{"formula": "Hf2Ti3Mo3N8", "sg": "Pm, monoclinic", "case": "ε = +1.5% along [001], all other strain components zero", "xc": "DFT-PBE", "N(E) within ~0.4 eV of EF [states/eV per atom]": 0.366, "strain energy per atom [meV/atom]": 2.432, "stress along the uniaxial loading direction (positive for tension) [GPa]": 5.002}